Calculated properties

[HSE06 ΔSCF on r2SCAN geometries] amorphous 1:1:2 indium-gallium-zinc oxide, In atom (with a share of the trapped electrons; neighbours O at 2.22, 2.26 and 2.29 Å; H at 2.09 Å; nearest metal Zn at 2.74 Å; 2.09 Å from the defect) at an O vacancy holding one H (charge -1; as H on metal; the missing O was bonded to 1 In, 1 Ga and 1 Zn; nearest metals Ga at 1.7 Å, In at 2.2 Å, Zn at 2.4 Å, Zn at 3.1 Å and Zn at 3.2 Å) (remark: not checked against measurements; a learned potential made the glass; it may ionize in a larger cell; metals trap two of the electrons, and in HSE06 such forms are almost never as stable as charge +1; without the cell's charged background, about 0.2 eV higher per unit of positive charge): core-level In 3d binding-energy shift (relative to its element's mean in the defect-free film) = -0.59 eV
[r2SCAN ΔSCF] amorphous 2:1:1 indium-gallium-zinc oxide, In atom (neighbours O at 2.13, 2.16, 2.17 and 2.28 Å; H at 1.75 Å; nearest metal Ga at 3.16 Å; 1.75 Å from the defect) at two interstitial H from a split H2 (charge 0; as one H on metal and a hydroxyl; the metals nearest to either H are In at 1.7 Å, Zn at 2.5 Å, Ga at 2.6 Å, In at 2.6 Å and Ga at 3.0 Å) (remark: not checked against measurements; a learned potential made the glass; the structure isn't a minimum in HSE06): core-level In 3d binding-energy shift (relative to its element's mean in the defect-free film) = -0.12 eV
[HSE06 ΔSCF on r2SCAN geometries] amorphous indium gallium oxide with an atomic In:Ga ratio of 2:1, In atom (with a share of the trapped electrons; neighbours O at 2.15, 2.28, 2.38 and 2.41 Å; nearest metal In at 3.02 Å; 3.02 Å from the defect) at interstitial H (charge -1; as a hydroxyl; nearest metals In at 2.8 Å, In at 2.8 Å, In at 3.0 Å, In at 3.0 Å and In at 3.2 Å) (remark: not checked against measurements; a learned potential made the glass; metals trap two of the electrons, and in HSE06 such forms are almost never as stable as charge +1; includes a lasting rearrangement of the glass; without the cell's charged background, about 0.2 eV higher per unit of positive charge): core-level In 3d binding-energy shift (relative to its element's mean in the defect-free film) = -0.43 eV
[HSE06 ΔSCF on r2SCAN geometries] amorphous In2O3, In atom (neighbours O at 2.10, 2.19, 2.20 and 2.39 Å; H at 1.75 Å; nearest metal In at 3.41 Å; 1.75 Å from the defect) at an O vacancy with one H 2.8 Å away (charge -1; as H on metal; the missing O was bonded to 4 In; the metals nearest to the vacant site are In at 1.8 Å, In at 2.1 Å, In at 2.1 Å, In at 2.6 Å and In at 3.7 Å) (remark: not checked against measurements; a learned potential made the glass; it may ionize in a larger cell; metals trap two of the electrons, and in HSE06 such forms are almost never as stable as charge +1; without the cell's charged background, about 0.2 eV higher per unit of positive charge): core-level In 3d binding-energy shift (relative to its element's mean in the defect-free film) = -0.13 eV
[r2SCAN ΔSCF] a-InGaZnO₄ (low density, 4.75 g/cc), In atom (neighbours O at 2.09, 2.13, 2.18 and 2.24 Å; H at 1.79 Å; nearest metal Ga at 2.99 Å; 1.79 Å from the defect) at an O vacancy holding two H (charge 0; as two H on metals; the missing O was bonded to 2 In, 1 Ga and 1 Zn; nearest metals In at 2.0 Å, Ga at 2.3 Å, Zn at 2.6 Å, In at 2.6 Å and Zn at 3.5 Å) (remark: not checked against measurements; a learned potential made the glass; includes a lasting rearrangement of the glass): core-level In 3d binding-energy shift (relative to its element's mean in the defect-free film) = 0.31 eV
[HSE06 ΔSCF on r2SCAN geometries] amorphous 3:2:1 indium-gallium-zinc oxide, In atom (with a share of the trapped electrons; neighbours O at 2.12, 2.20, 2.21 and 2.34 Å; nearest metal Ga at 2.69 Å; 4.77 Å from the defect) at interstitial H (charge -1; as a hydroxyl; nearest metals Ga at 2.3 Å, In at 2.5 Å, Ga at 2.5 Å, In at 2.6 Å and In at 2.9 Å) (remark: not checked against measurements; a learned potential made the glass; metals trap two of the electrons, and in HSE06 such forms are almost never as stable as charge +1; includes a lasting rearrangement of the glass; without the cell's charged background, about 0.2 eV higher per unit of positive charge): core-level In 3d binding-energy shift (relative to its element's mean in the defect-free film) = -0.10 eV
[r2SCAN ΔSCF] amorphous indium gallium oxide with an atomic In:Ga ratio of 1:1, In atom (with a share of the trapped electrons; neighbours O at 2.08, 2.16, 2.18 and 2.40 Å; nearest metal Ga at 2.95 Å; 1.98 Å from the defect) at an O vacancy (charge 0; the missing O was bonded to 2 In and 1 Ga; nearest metals Ga at 1.6 Å, In at 2.0 Å, In at 2.3 Å, In at 3.6 Å and In at 3.7 Å) (remark: not checked against measurements; a learned potential made the glass): core-level In 3d binding-energy shift (relative to its element's mean in the defect-free film) = 0.15 eV
[HSE06 ΔSCF on r2SCAN geometries] amorphous 1:2:1 indium-gallium-zinc oxide, In atom (neighbours O at 2.03, 2.05, 2.07 and 2.07 Å; nearest metal Zn at 3.27 Å; 2.26 Å from the defect) at an O vacancy (charge +2; the missing O was bonded to 2 In, 1 Ga and 1 Zn; nearest metals Ga at 2.1 Å, In at 2.3 Å, Zn at 2.6 Å, In at 3.1 Å and Zn at 3.3 Å) (remark: not checked against measurements; a learned potential made the glass; without the cell's charged background, about 0.2 eV higher per unit of positive charge): core-level In 3d binding-energy shift (relative to its element's mean in the defect-free film) = 0.62 eV
[HSE06 ΔSCF on r2SCAN geometries] amorphous indium zinc oxide with an atomic In:Zn ratio of 2:1, In atom (neighbours O at 2.10, 2.12, 2.15, 2.29 and 2.58 Å; H at 1.99 Å; nearest metal In at 3.25 Å; 1.99 Å from the defect) at interstitial H (charge -1; as H on metal; nearest metals In at 2.0 Å, In at 2.1 Å, In at 2.8 Å, In at 3.0 Å and Zn at 3.0 Å) (remark: not checked against measurements; a learned potential made the glass; usually not the lowest form at this charge; includes a lasting rearrangement of the glass; without the cell's charged background, about 0.2 eV higher per unit of positive charge): core-level In 3d binding-energy shift (relative to its element's mean in the defect-free film) = -0.05 eV
[HSE06 ΔSCF on r2SCAN geometries] amorphous In-Ga-Zn oxide (In:Ga:Zn = 5:1:3), In atom (with a share of the trapped electrons; neighbours O at 2.16, 2.20, 2.28 and 2.30 Å; nearest metal Zn at 2.80 Å; 1.94 Å from the defect) at an O vacancy (charge 0; the missing O was bonded to 2 In and 2 Zn; nearest metals Zn at 1.5 Å, In at 1.9 Å, In at 2.0 Å, Zn at 2.9 Å and Zn at 3.5 Å) (remark: not checked against measurements; a learned potential made the glass; the structure isn't a minimum in HSE06): core-level In 3d binding-energy shift (relative to its element's mean in the defect-free film) = -0.18 eV
[r2SCAN ΔSCF] amorphous In-Ga-Zn oxide (In:Ga:Zn = 10:1:1), In atom (neighbours O at 2.03, 2.07, 2.14, 2.21 and 2.28 Å; nearest metal In at 3.08 Å; 2.16 Å from the defect) at an O vacancy (charge +2; the missing O was bonded to 4 In; nearest metals In at 2.1 Å, In at 2.2 Å, In at 2.5 Å, In at 2.6 Å and Zn at 3.4 Å) (remark: not checked against measurements; a learned potential made the glass; without the cell's charged background, about 0.2 eV higher per unit of positive charge): core-level In 3d binding-energy shift (relative to its element's mean in the defect-free film) = 0.37 eV